DFT results

compound; symmetry; functional; result
In1 Nb2 Pd1; Pmma; DFT-r2SCAN; "In quadrupolar coupling constant C_Q (absolute value) 80.6 MHz; highest zero-field quadrupole resonance frequency of the In nuclei 12.4 MHz"
BaSrCu2As2; P-3m1; DFT-r2SCAN; "Sr quadrupolar coupling constant C_Q (absolute value) 12.2 MHz; highest zero-field quadrupole resonance frequency of the Sr nuclei 2.04 MHz; V_zz(Cu) 10.9 ×10²¹ V/m²; quadrupole asymmetry parameter for copper 0.00; Cu quadrupolar coupling constant C_Q (absolute value) 57.9 MHz; highest zero-field quadrupole resonance frequency of the Cu nuclei 28.9 MHz"
Ga2 Nb1 Pd1; P4/mmm; DFT-r2SCAN; "Pd quadrupolar coupling constant C_Q (absolute value) 82.2 MHz; highest zero-field quadrupole resonance frequency of the Pd nuclei 24.6 MHz; V_zz(Ga) -3.67 ×10²¹ V/m²; quadrupole asymmetry parameter for gallium 0.00; Ga quadrupolar coupling constant C_Q (absolute value) 15.2 MHz; highest zero-field quadrupole resonance frequency of the Ga nuclei 7.58 MHz"
Cl1 F8 Nb1; Pcca; r2SCAN+rVV10; "Cl quadrupolar coupling constant C_Q (absolute value) 155 MHz; highest zero-field quadrupole resonance frequency of the Cl nuclei 78.0 MHz"